According to DFT (PBEsol), LiB2C4 in Amm2 has an average DOS within approximately ±0.2 eV of the Fermi level of 0.224 states/eV per atom. At the DFT (PBE) level, corundum vanadium sesquioxide (remark: doubtful) shows an average DOS within approximately ±0.2 eV of the Fermi level of 0.257 states/eV per atom and a spin polarisation in the vicinity of the Fermi level of 33.18 %. At the DFT (PBE) level, KNaAu2 (110) in P4/mmm (t_film = 8.0 Å) shows an average DOS within approximately ±0.2 eV of the Fermi level of 0.140 states/eV per atom. According to DFT (PBE), Re3Co in P63/mmc has an average DOS within approximately ±0.2 eV of the Fermi level of 0.876 states/eV per atom. According to DFT (PBE), NbWSi4 (010) in P21/m (t_film = 4.6 Å) has an average DOS within approximately ±0.2 eV of the Fermi level of 0.769 states/eV per atom. According to DFT (PBE), a two-dimensional crystal of MoReS4 in Cm (layer number N = 1) has an average DOS within approximately ±0.2 eV of the Fermi level of 0.511 states/eV per atom. At the DFT (PBEsol) level, BaCu2PAs (100) in I4mm (t_film = 8.2 Å) (remark: doubtful) shows an average DOS within approximately ±0.2 eV of the Fermi level of 0.448 states/eV per atom. At the DFT (PBE) level, W2MoSi6 (100) in C2/m (t_film = 3.9 Å) shows an average DOS within approximately ±0.2 eV of the Fermi level of 1.119 states/eV per atom. According to DFT (PBEsol), a (100) slab of indium (≈8-Å-thick layer) (remark: doubtful) has an average DOS within approximately ±0.2 eV of the Fermi level of 0.375 states/eV per atom. At the DFT-LDA level, the (100) surface of TiGaSb in Fdd2 (6.6 Å film) shows an average DOS within approximately ±0.2 eV of the Fermi level of 0.900 states/eV per atom. According to vdW-DF-cx, the (110) surface of TiCo2Al in P4/mmm (6.2 Å film) has an average DOS within approximately ±0.2 eV of the Fermi level of 0.578 states/eV per atom. According to LDA (VWN), a two-dimensional crystal of silicon ditelluride in P-3m1 (layer number N = 1) has an average DOS within approximately ±0.2 eV of the Fermi level of 0.449 states/eV per atom.